Computed values

Compound & Space group & System & Theory & Result \\
\hline
trigonal Rh$_{3}$Zn$_{2}$Sn & #164 & - & r2SCAN meta-GGA & plasma energy ħω_p 4.6 eV; RMS Fermi speed 0.67 ×10⁶ m/s; logarithmic average phonon frequency ω$_{log}$ 15 meV; Allen–Dynes root-mean-square phonon frequency ω$_{2}$ 18 meV; electron-phonon coupling constant λ times mean square phonon energy 23 meV²; energy below which phonons contribute 50% of the EPC constant λ 16 meV \\
Mg2HgCdSe4 & I-42m & holes & r2SCAN with spin–orbit coupling & thermopower at 900 K for a doping level of 1e+18 cm⁻³ 720 μV/K; thermopower at 900 K for a doping level of 1e+19 cm⁻³ 522 μV/K; thermopower at 900 K for a doping level of 1e+20 cm⁻³ 328 μV/K; thermopower at 900 K for a doping level of 1e+21 cm⁻³ 156 μV/K \\